the surface reaction AlH$_3$* → AlH$_2$* + H* over θ-CuAl$_2$(101) (Al/Cu termination) was studied in harmonic transition-state theory on RPBE//rev-vdW-DF2, where its log₁₀ of the forward rate constant k$_f$ (s⁻¹) at 200 °C equals 10.8, its log₁₀ of the forward rate constant k$_f$ (s⁻¹) at 300 °C equals 11.2, its log₁₀ of the forward rate constant k$_f$ (s⁻¹) at 400 °C equals 11.4, its common logarithm of the rate constant of the back reaction in s⁻¹ per site, at 300 °C and unit coverages equals 9.5 and its log10 γ at 300 °C, γ = reaction probability per gas-surface collision equals 0.0.